Calculated properties

At the MS-PBEl level, the Ag_Au defect in LaAuBi (P6_3/mmc, No. 194) (site fraction 1/12) shows a calculated highest occupied to lowest unoccupied eigenvalue gap of 0.000 eV.

At the DFT-LDA level, a (001) surface slab of CeTeCl (thickness ≈ 8 Å) (remark: doubtful) shows a workfunction of 4.85 eV.

According to r²SCAN+rVV10, Cu substituting for Pt in WRhPtNi (I-4m2) (1 in 8) has an energy of substitution of 1.11 eV.

At the r2SCAN meta-GGA level, the SrAu4ZnIn(100) surface (I-4m2, No. 119) (t_film = 10.6 Å) shows a workfunction of 4.53 eV.

At the r2SCAN meta-GGA level, the Sc3CP(110) surface (Cmcm, No. 63) (t_film = 13.3 Å) shows a mean NN distance of 2.305 Å, a geometric slab thickness excluding atomic radii of 12.23 Å and a closest atom–atom distance of 2.095 Å.

According to r2SCAN meta-GGA, a neutral N interstitial in Mg3Pt12Ag (P4/mmm) (32-atom cell) has a N(E) within ~0.4 eV of E_F of 0.686 states/eV per atom.

At the r²SCAN+SOC level, the Pt_Ta defect in L12 TaRh3 (site fraction 1/8) shows an energy of substitution of 3.11 eV.

At the DFT (PBEsol) level, the Ti3Rh2Pd(110) surface (P4/mmm, No. 123) (t_film = 8.2 Å) shows a workfunction of 4.27 eV.

At the DFT (PBEsol) level, Sc4Mn4SiGe3 (Pm, No. 6) (remark: not the ground state) shows an enthalpy of formation of -0.59 eV per atom.

At the r2SCAN meta-GGA level, the K_Sr defect in SrCa3O4 (Pm-3m, No. 221) (site fraction 1/4) shows a cell parameter a of 4.901 Å, a mean dopant–neighbour distance over the 6 closest atoms of 2.515 Å and a volume change per atom of 0.004 %.

According to HISS, the V_Mg[0] defect (8-fold site) in Sr2Mg6Zn3 (P31m, No. 157) (33-atom simulation cell) has a N(E) within ~0.4 eV of E_F of 0.511 states/eV per atom.

At the DFT (PBEsol) level, the Ir_Cu defect in 2H-ScCuO2 (site fraction 1/8) shows a calculated widest gap in the density of states around E_F of 1.305 eV and a calculated highest occupied to lowest unoccupied eigenvalue gap of 0.000 eV. Measurements on undoped ScCuO2 (phase not stated) find an optical gap of 3.3 eV.

According to DFT (PBEsol), the Ta2Al3(100) surface (Fdd2, No. 43) (t_film = 9.1 Å) has a workfunction of 4.26 eV.

At the TASK level, VW2Si6 (C222, No. 21) shows a N(E) within ~0.2 eV of E_F of 0.243 states/eV per atom.

At the DFT (PBEsol) level, the V_Ni[0] defect (12-fold site) in TiNi12 (I4/mmm, No. 139) (26-atom cell, Ti-rich growth conditions) shows a formation enthalpy of 1.28 eV.

At the DFT (PBEsol) level, Si substituting for C in Ta3CN2 (P-6m2) (1 in 8) shows an energy of substitution of 3.58 eV.

According to r²SCAN+D3(BJ)-ATM, the CaP4(010) surface (P2_1/c, No. 14) (t_film = 10.3 Å) has a VBM depth below vacuum of 4.65 eV.

At the DFT (PBEsol) level, the V_Y[0] defect in CaYPd6 (P4/mmm, No. 123) (32-atom simulation cell) shows a N(E) within ~0.4 eV of E_F of 0.832 states/eV per atom.

According to r2SCAN meta-GGA, the Y3Rh2Sn(110) surface (P4/mmm, No. 123) (t_film = 9.5 Å) has a N(E) within ~0.2 eV of E_F of 0.686 states/eV per atom.

According to HISS, a (110) surface slab of Mg2Cr2O7 (roughly 15 angstroms thick, using the ordered phase's crystallographic axes) (remark: doubtful) has a VBM depth below vacuum of 6.03 eV.

According to HSE06 hybrid DFT, ZrTi3Ge2 (I4mm, No. 107) (remark: doubtful: it includes the strain energy of another functional's geometry) has an enthalpy of formation of -0.69 eV per atom.

According to r²SCAN+rVV10, the Au_V defect in zircon-type lutetium vanadate (site fraction 1/8) has an energy of substitution of 12.66 eV.

At the r²SCAN+D3(BJ) level, the C_S defect in chalcopyrite copper indium disulfide (site fraction 1/16) shows a calculated widest gap in the density of states around E_F of 0.354 eV and a calculated highest occupied to lowest unoccupied eigenvalue gap of 0.000 eV. When undoped CuInS2 (I-42d) is measured, the band gap is 1.55 eV (bulk).

According to HSE06 hybrid DFT, a (010) surface slab of LaPTe (film thickness ~8 Å, plane indexed on the ordered lattice, S replacing the outermost Te atoms) has a calculated minimum direct band gap of 0.418 eV.